Within r²SCAN+rVV10, the reaction O-H* + Hf(NMe2)4 → O-Hf(NMe2)3* + HNMe2 (Hf(NMe2)4 = tetrakis(dimethylamido)hafnium) on aminated monoclinic HfO₂(001) surface with 3.8 NH₂ and 3.8 OH groups per nm² (all in bridging sites) (in-plane cell area 1.06 nm²) (remark: this method missed its lab check on barriers; a lower path may exist; crowded by its periodic images; the slab has a lower form) is found to have an activation energy Ea referenced to the adsorbed state of 0.26 eV and a ΔE‡ relative to the separated reactants of -1.28 eV.